Calculated properties

DFT-r2SCAN run on Ge1 S1 Sc2 [R-3m, #166] finished: net magnetic moment μ = 0.00 μB/atom
DFT-r2SCAN run on Ga1 O4 Sb1 [Cmmm, #65] finished: net magnetic moment μ = 0.00 μB/atom
DFT-PBEsol run on In4 Mg1 Sc3 [I4/mmm, #139] (remark: the magnetic order is undecided) finished: net magnetic moment μ = 0.08 μB/atom
DFT-r2SCAN run on RhIrB [Pnma] finished: net magnetic moment μ = 0.00 μB/atom
DFT-r2SCAN run on Ba1 P2 Pd2 [I4/mmm, #139] finished: net magnetic moment μ = 0.00 μB/atom
r²SCAN+rVV10 run on P1 Sb1 Sn1 Zn1 [I2_12_12_1, #24] finished: net magnetic moment μ = 0.00 μB/atom
DFT-r2SCAN run on Ca1 Pd8 [I4/mmm, #139] finished: net magnetic moment μ = 0.00 μB/atom
r²SCAN+U run on Mn2 O8 V3 [C2/m, #12] finished: net magnetic moment μ = 0.00 μB/atom
DFT-r2SCAN run on Hf1 Si2 [P6_222, #180] finished: net magnetic moment μ = 0.00 μB/atom
r²SCAN+rVV10 run on S1 Sc1 Se1 [P-1, #2] finished: net magnetic moment μ = 0.00 μB/atom
HSE06+D3 run on Mg6GeO8 [Fm-3m] finished: net magnetic moment μ = 0.00 μB/atom
DFT-r2SCAN run on O1 Se3 Zn4 [P-43m, #215] finished: net magnetic moment μ = 0.00 μB/atom
DFT-HSE06 run on Ge1 Mo2 O8 [P2/c, #13] finished: net magnetic moment μ = 0.00 μB/atom
DFT-r2SCAN run on Cu2 Ge1 Hg1 Se2 Te2 [C2, #5] finished: net magnetic moment μ = 0.00 μB/atom
DFT-r2SCAN run on Ca1 Co2 Si3 [I4/mmm, #139] (remark: the magnetic order is undecided) finished: net magnetic moment μ = 0.03 μB/atom
DFT-HSE06 run on As2 O9 Sr2 Ti1 [P2_1/c, #14] finished: net magnetic moment μ = 0.00 μB/atom